{"compound": "monoclinic Al4MnPd2", "space_group": "C2/m", "method": "r2SCAN", "lattice constant a [Å]": 7.392, "lattice parameter b [Å]": 4.265, "lattice constant c [Å]": 7.255, "crystal density [g cm⁻³]": 5.803, "average nearest-neighbor distance [Å]": 2.547, "avg. distance from Mn to its 14 NNs [Å]": 2.795}